{"compound": "excess W atom in non-crystalline NbN", "system": "starting positions at the largest voids, after relaxation, mean over sites", "method": "PBEsol on r2SCAN geometries", "remark": "the same calculation in r2SCAN missed its lab check; a learned potential made the glass; the glass settled further at some sites; some hops don't start from their lowest state; single hops understate the barrier to diffusion", "barrier of the easiest single hop [eV]": 1.92, "solution energy at the easiest hop's saddle (against bulk W) [eV]": 2.84}
{"compound": "the gas-phase dissociative ionization e⁻ + Hf(NHMe)(OMe)3 → Hf(NHMe)(OMe)2⁺ + OCH3 + 2 e⁻", "method": "B2GP-PLYP-D3(BJ)//ωB97X-D3(BJ)", "remark": "not checked against measurements", "thermochemical threshold energy at 0 K [eV]": 10.88}
{"compound": "Ba3Ir4Ge16", "space_group": "I4/mmm", "system": "r2SCAN structure", "method": "r2SCAN+SOC + Boltzmann transport with a constant mean free path", "remark": "the same calculation in r2SCAN missed its lab check; a component's sign depends on the scattering that is assumed", "ordinary weak-field Hall coefficient at 295 K (negative if electron-like) (field along a) [×10⁻¹⁰ m³/C]": 11.9, "ordinary weak-field Hall coefficient at 295 K (negative if electron-like) (field along c) [×10⁻¹⁰ m³/C]": -0.636, "ordinary weak-field Hall coefficient at 295 K (negative if electron-like) (averaged over directions) [×10⁻¹⁰ m³/C]": 7.71}
{"compound": "clean Ru(0001) surface", "system": "Si atom (in C6H14NSi; bonded to N, and to 3 Ru of the surface) of reacted SiH3(NiPr2) (split into C6H14NSi (on Ru) and 3 × H (on Ru)), surface coverage 0.99 nm⁻²", "method": "PBEsol ΔSCF on r2SCAN+rVV10 geometries", "remark": "not checked against measurements; other products may be lower", "core-level Si 2p3/2 binding-energy shift (relative to Si bonded to 3 H and N in gaseous SiH3(NiPr2), after adding the adsorbate-free surface's work function) [eV]": -1.93}
{"compound": "amorphous TiO2 surface bearing 4.1 OH groups per nm²", "system": "reaction O-H* + Hf(NMe2)4 → O-Hf(NMe2)3* + HNMe2 (Hf(NMe2)4 = tetrakis(dimethylamido)hafnium) at a full inhibitor layer of aniline (bound by aniline + OH* → C6H6N* + H2O; 2.7 per nm²), less one molecule per cell,, cell footprint 1.46 nm²", "method": "r2SCAN+rVV10", "remark": "not checked against measurements; one patch of a glass that a learned potential made", "reaction energy (from the separated reactants to the adsorbed products) [eV]": -3.20}
{"compound": "α-Si3N4", "system": "Zn in an interstitial position", "method": "HSE06", "remark": "a lower state may be missing; this method missed its lab check on levels", "zero phonon line (electron capture at charge +2) [eV]": 3.39, "relaxation energy (electron capture at charge +2) [eV]": 1.05, "mean phonon energy (electron capture at charge +2) [meV]": 65, "lower bound on the Huang Rhys factor (electron capture at charge +2)": 16.1, "classical barrier to nonradiative capture (electron capture at charge +2) [eV]": 1.31, "emission peak if radiative (electron capture at charge +2) [eV]": 2.34}
{"compound": "amorphous indium-gallium oxide (1:5 In:Ga)", "system": "O atom (bonded to 4 Ga; 3.84 Å from the defect) at interstitial H (charge +1; as a hydroxyl; nearest metals Ga at 2.4 Å, Ga at 2.5 Å, In at 2.7 Å, Ga at 2.8 Å and Ga at 3.0 Å)", "method": "LAK on r2SCAN geometries", "remark": "such values missed their lab check; a learned potential made the glass", "quadrupole coupling C_Q of ¹⁷O [MHz]": 3.01}
{"compound": "substitutional Ni on the N site (Ni_N) in freestanding monolayer h-BN", "method": "rev-vdW-DF2", "remark": "not checked against measurements", "formation energy when neutral (from fcc Ni and N2 gas) [eV]": 7.45}
{"compound": "dissociative ionization of gas-phase GaClI2 by electron impact to give GaClI⁺ + I + 2e⁻", "method": "B2GP-PLYP-D3(BJ)//ωB97X-D3(BJ)", "remark": "not checked against measurements", "thermochemical threshold energy at 0 K [eV]": 10.54}
{"compound": "InP", "system": "As at the In position, most stable geometry for each charge state", "method": "DD-r2SCAN", "isotropic principal value of the elastic dipole (positive if it expands the crystal) (charge +2, Fermi level at the valence band top) [eV]": -2.2}
{"compound": "bare AlN(10-10)", "system": "N atom (in C4H13N2Si; bonded to 2 C and Si) of reacted SiH(NMe2)3 (split into C4H13N2Si (on Al and N) and C2H6N (on Al)), coverage 1.08 per nm²", "method": "r2SCAN+rVV10", "remark": "other products may be lower", "bond length N-C [Å]": 1.45, "bond length N-Si [Å]": 1.72, "height above the adsorbate-free surface's top heavy atom [Å]": 3.0}
{"compound": "the gas-phase abstraction WO2Cl2 + SiH3 → WO2Cl + SiH3Cl", "method": "transition-state theory with Eckart tunneling on CCSD(T)//ωB97X-D3(BJ)", "remark": "not checked against measurements; overstated, as the saddle lies below the reactants; strong spin-orbit coupling is left out; its basis overbinds saddles with such heavy atoms, so the barrier is probably too low", "log10 of the rate constant in cm³ molecule⁻¹ s⁻¹ (100 °C, high-pressure limit)": -13.3, "log10 of the rate constant in cm³ molecule⁻¹ s⁻¹ (200 °C, high-pressure limit)": -13.3, "log10 of the rate constant in cm³ molecule⁻¹ s⁻¹ (300 °C, high-pressure limit)": -13.3, "log10 of the rate constant in cm³ molecule⁻¹ s⁻¹ (400 °C, high-pressure limit)": -13.3}